Calculated properties

With GGA-PBE, we obtain for tetragonal TiHfCN (P4/mmm, No. 123) ((001) plane strained biaxially by +2%, remaining dimensions unchanged) (remark: without LO-TO splitting) a top optical phonon of 566 cm-1.

With GGA-PBE, we obtain for tetragonal CaMnF4 (I4/mcm, No. 140) (remark: without LO-TO splitting) a top optical phonon of 424 cm-1.